Calculated properties

(11-1)-oriented Cu2NiO5Si surface in C2/m, Cu-terminated, with O beneath, from the bulk band edges by r2SCAN+U => IP 6.57 eV
ordered AgGaSe0.5S1.5 in C2, selenium-site vacancy by HSE => (2+/0) thermodynamic transition level above the valence band edge 0.93 eV, (2+/0) thermodynamic transition level below the conduction band edge 1.10 eV, (0/-) thermodynamic transition level above the valence band edge 1.52 eV, (0/-) thermodynamic transition level below the conduction band edge 0.51 eV, (-/2-) thermodynamic transition level above the valence band edge 1.97 eV, (-/2-) thermodynamic transition level below the conduction band edge 0.06 eV